First-principles data

Compound & Symmetry & Functional & Electrons per atom (filled shells, Y 4d) & Band centre from the Fermi level (filled shells, Y 4d) [eV] & Electrons per atom (filled shells, Rh 4d) & Band centre from the Fermi level (filled shells, Rh 4d) [eV] & Electrons per atom (filled shells, Al 3p) & Band centre from the Fermi level (filled shells, Al 3p) [eV] \\
\hline
YRhAl4 & Cmcm, orthorhombic & r2SCAN & 2.3 & -2.36 & 8.5 & -3.23 & 2.1 & -3.32 \\